{"compound": "Cs2PbCl2At2", "space_group": "I4/mmm", "system": "neutral vacant chlorine site, relative to the pure elements, supercell of 35 atoms", "method": "r2SCAN+rVV10", "remark": "doubtful: it includes the strain energy of another functional's geometry", "formation enthalpy [eV]": 3.7}
{"compound": "SrHF", "space_group": "P4/nmm", "system": "(101) surface, 13.3 Å film", "method": "r2SCAN meta-GGA", "surface energy γ [J m⁻²]": 0.4}
{"compound": "Ba2SrIn", "space_group": "P4/mmm", "system": "Sn substituting for In, 25% Sn", "method": "r2SCAN+SOC", "electronic DOS in a window of about ±0.4 eV centered on the Fermi energy [states/eV per atom]": 1.023}
{"compound": "V2WCr3(100)", "space_group": "Cmmm", "system": "6.2 Å thick", "method": "HSEsol", "calculated energy gap [eV]": 0.0}
{"compound": "Hf5TaC4N2", "space_group": "P-3m1", "method": "DFT (PBEsol)", "electronic DOS in a window of about ±0.4 eV centered on the Fermi energy [states/eV per atom]": 0.194}
{"compound": "AuGa", "space_group": "Pnma", "system": "aluminum incorporated on the gallium sublattice, on 1 of 16 sublattice sites", "method": "r2SCAN meta-GGA", "electronic DOS in a window of about ±0.4 eV centered on the Fermi energy [states/eV per atom]": 0.254}
{"compound": "Pt4Cu2InGa", "space_group": "I4/mmm", "method": "PET-OMat-S (machine-learned potential)", "polycrystalline shear modulus in the Voigt-Reuss-Hill approximation [GPa]": 64.99, "Hill Young's modulus E_H [GPa]": 173.6, "frequency of the highest optical mode at Γ in the computed cell [cm^-1]": 220.8, "excess enthalpy over a mechanical mixture of P4/mmm Pt2CuGa and P4/mmm Pt2CuIn [meV/atom]": 18.88, "ν_VRH": 0.335, "longitudinal acoustic velocity (polycrystalline average) [km s⁻¹]": 4.186}
{"compound": "alpha-BaCu2Se2", "method": "MACE-MPA-0 (machine-learned potential)", "ΔE_f [eV atom⁻¹]": -0.9}
{"compound": "ZrReS4", "space_group": "C2/m", "system": "sheet, 1 layer", "method": "BEEF-vdW", "remark": "doubtful: it includes the strain energy of another functional's geometry", "ΔE_f [eV atom⁻¹]": -0.9}
{"compound": "Si5C3", "space_group": "P3m1", "method": "Tersoff (force field)", "V/N [Å^3/atom]": 12}
{"compound": "MgLa2SnO6(11-20)", "space_group": "R-3", "system": "5.7 Å thick", "method": "MACE-MPA-0 (machine-learned potential)", "surface energy γ [J m⁻²]": 0.9}
{"compound": "Sc2Ti2N3", "space_group": "P-1", "system": "S substituting for N (next to 3 Sc and 3 Ti), 1 in 15", "method": "r2SCAN meta-GGA", "electronic DOS in a window of about ±0.4 eV centered on the Fermi energy [states/eV per atom]": 0.391}